Computed values

Crystal  Symmetry  Theory  Remark  Result
HgCu2GeSe2S2  C2  r2SCAN  -  electron-phonon coupling λ with 0.05 holes per atom in r2SCAN 0.148; logarithmic mean energy of the phonons that couple with 0.05 holes per atom in r2SCAN 11.4 meV; superconducting temperature by anisotropic theory with 0.05 holes per atom in r2SCAN 0.0 K; superconducting temperature with 0.05 holes per atom in r2SCAN 0.0 K
defect chalcopyrite zinc indium selenide(101) slab  -  r2SCAN+rVV10  may be polar  surface energy 0.6 J/m2